According to DFT-r2SCAN, Hf₄GaSnN₂ [P6̄m2] has a ρλ along the worst axis of 22.6 ×10⁻¹⁶ Ω m².